DD-r2SCANH run on tetragonal MoOCl4 (space group I4), nitrogen-for-oxygen substitution, 1 in 4 finished: M_tot per cell = 1 μB, max. atomic spin moment ms = 0.365 μB
r²SCAN run on orthorhombic La3AlO (space group Cmcm), (1 0 0) face, 3.8 Å film finished: avg. NN distance rNN = 2.542 Å, slab thickness between the outermost nuclei = 2.794 Å, minimum nearest-neighbour distance = 2.273 Å
GGA-PBEsol run on fluorite-type PtSn2 (space group Fm-3m), Sb substituting for Pt, 1 in 8 (remark: doubtful) finished: DOS within ~0.4 eV of EF = 0.492 states/eV per atom
SevenNet-l3i5 (machine-learned potential) run on MgMo4Ir5 (space group P4/mmm) finished: C44 = 139.1 GPa, Poisson's ratio (Hill) = 0.322, aggregate compressional wave velocity VP = 5.016 km/s, polycrystalline transverse sound velocity = 2.572 km/s, θD^el = 345.6 K
HSE run on rhombohedral Cd18SnSe17 (space group R3m) (remark: doubtful) finished: calculated widest band gap in the vicinity of the Fermi level = 0.307 eV
HISS run on Zn2V3O8 (space group C2/m), neutral V-on-Zn antisite, 26-atom cell finished: calculated widest band gap in the vicinity of the Fermi level = 2.259 eV, calculated gap between the highest occupied and lowest unoccupied levels = 2.259 eV, M_tot per cell = 9 μB, max. atomic spin moment ms = 1.246 μB
GGA-PBEsol run on tetragonal Y2CoAl4Ge2 (space group I4/mmm), (0 0 1) face, 9.7 Å film finished: DOS within ~0.2 eV of EF = 0.618 states/eV per atom
r²SCAN run on monoclinic V4Pd4Ag3Au (space group C2) (remark: doubtful: it includes the strain energy of another functional's geometry) finished: ΔE_mix vs. C2/c VPdAu and C2/c VPdAg = -45.84 meV per atom
r²SCAN run on hexagonal Mg4Pt2GaGe (space group P-6m2), (11-20) face, 4.4 Å film finished: workfunction = 3.8 eV
r²SCAN run on La2AlSi (space group Amm2), (010) surface, 9.0 Å film finished: specific surface energy = 1.2 J m⁻²
vdW-DF2 run on orthorhombic CdHg2Se2Te (space group Cmc2_1), (1 0 0) face, 6.6 Å film finished: ionization potential (IP) = 5.8 eV
r2SCAN+D3(BJ) run on monoclinic BiSb5Se6Te3 (space group Cm), two-dimensional crystal, 1 layer finished: ionization potential (IP) = 5.6 eV
r2SCAN+SOC run on trigonal Nb5WC2N4 (space group P3m1), phosphorus-for-nitrogen substitution (site 4 of 4), 1 in 16 finished: DOS within ~0.4 eV of EF = 0.293 states/eV per atom
N12 run on orthorhombic NbVSi (space group Pnma), (0 0 1) face, 11.8 Å film (remark: doubtful: it includes the strain energy of another functional's geometry) finished: specific surface energy = 3.2 J m⁻²
GGA-PBEsol run on Hf5Co4Zn (space group P4/mmm), (110) surface, 8.9 Å film finished: specific surface energy = 1.8 J m⁻²
TM run on Pd4As (space group P-421c), (001) surface, 11.3 Å film (remark: doubtful: it includes the strain energy of another functional's geometry) finished: specific surface energy = 1.9 J m⁻²
PET-OMat-S (machine-learned potential) run on monoclinic MgHg3ZnTe5 (space group Cm), iodine-for-tellurium substitution (site 3 of 5), 1 in 15 finished: substitution energy = 0.0 eV
r²SCAN run on trigonal SrAlSi2 (space group P-3m1), tin-for-aluminum substitution, 12.5% Sn finished: a = 4.142 Å, cell length c = 12.47 Å, mean dopant–neighbour distance over the 4 closest atoms = 2.629 Å, lattice volume change on a per-atom basis = 1.154 %
DD-RSH-CAM run on monoclinic TiMnO4 (space group P2_1/c), neutral manganese vacancy, 36-atom cell finished: calculated gap between the highest occupied and lowest unoccupied levels = 0.563 eV, M_tot per cell = 1 μB, max. atomic spin moment ms = 2.877 μB
r2SCAN+rVV10 run on Ca3VN3 (space group Cmcm), Pb substituting for V, 1 in 4 finished: calculated gap between the highest occupied and lowest unoccupied levels = 0.203 eV
M06 run on tetragonal HfV2WO10 (space group P4) finished: calculated widest band gap in the vicinity of the Fermi level = 3.175 eV, calculated gap between the highest occupied and lowest unoccupied levels = 3.175 eV
SevenNet-0 (machine-learned potential) run on orthorhombic Cu2ZnSiS2Te2 (space group Fmm2), arsenic-for-tellurium substitution, 1 in 8 finished: substitution energy = 0.2 eV
HSE run on NaBiTi2O6 (space group P4mm), neutral O vacancy (4-fold site), 30-atom cell (remark: doubtful) finished: calculated widest band gap in the vicinity of the Fermi level = 1.836 eV [expt.: undoped Na0.5Bi0.5TiO3 (alloy, R3c): optical gap 3.03 eV (ceramic, UV-visible)]
r2SCAN+SOC run on Pd3AuSn6 (space group R-3m) (remark: doubtful: it includes the strain energy of another functional's geometry) finished: enthalpy of formation = -0.3 eV/atom